Simulation summary

[PET-OMat-S (machine-learned potential)] Ta2Si3C4Ge (I-4m2), -4.5% biaxial strain in the (110) plane, other dimensions held (remark: without LO-TO splitting): ω_max(Γ) = 859 cm-1
[r²SCAN] NaBiHf2O6 (Imm2), +2% uniaxial strain along [001] (remark: without LO-TO splitting): ω_max(Γ) = 795 cm-1
[r²SCAN] CaBaGe2O6 (Fm-3m, #225) (remark: without LO-TO splitting): ω_max(Γ) = 778 cm-1
[r²SCAN] CuRuHfSi2 (I-4m2, #119), +1.5% (001) biaxial strain (remark: without LO-TO splitting): ω_max(Γ) = 535 cm-1
[PET-OMAD-S (machine-learned potential)] HgAg2GeTe4 (I-42m, #121) (remark: without LO-TO splitting): ω_max(Γ) = 213 cm-1
[HSE12s] Cu3Ni2Mg (P6/mmm, #191) (remark: without LO-TO splitting): ω_max(Γ) = 334 cm-1
[r2SCAN+D3(BJ)] ZrS3 (P21/m) (remark: without LO-TO splitting): ω_max(Γ) = 540 cm-1; vs lab value: highest zone-centre phonon = 529 cm⁻¹ (298 K, Ag mode, Raman)
[PBEsol] Ag4PdSc (F-43m, #216) (remark: without LO-TO splitting): ω_max(Γ) = 307 cm-1
[MACE-MPA-0 (machine-learned potential)] Sc4S (R-3m, #166), 0.5 GPa (remark: without LO-TO splitting): ω_max(Γ) = 326 cm-1
[r²SCAN] TiS (P63/mmc, #194) (remark: without LO-TO splitting): ω_max(Γ) = 346 cm-1
[HSE06] CsInTe2 (I-4m2) (remark: without LO-TO splitting): ω_max(Γ) = 182 cm-1
[PBEsol] Mo2Nb3TaC3 (P3m1, #156) (remark: without LO-TO splitting): ω_max(Γ) = 658 cm-1